First-principles data

At the HSE06@PBE level, a sheet of BrMoTe₄ (space group P1̄) (1 layer) shows an electron affinity (EA) of 3.81 eV.
According to BLYP, CoRuTaTi (space group P4mm) (remark: doubtful: it includes the strain energy of another functional's geometry) has a ΔH_f of -0.37 eV/atom.
At the SevenNet-l3i5 (machine-learned potential) level, the (110) face of PtSn₄ (space group Ccce) (5.6 Å film) shows a γ_surf of 0.39 J m-2.
At the r2SCAN level, the (001) surface of Ti3O5 (space group Cmcm) (9.9 Å film) shows a near-Fermi-level density of states (DOS, window half-width ≈ 0.2 eV) of 0.350 states/eV per atom, a spin polarization near the Fermi level of -5.38 % and a maximum local spin moment of 0.307 Bohr magnetons.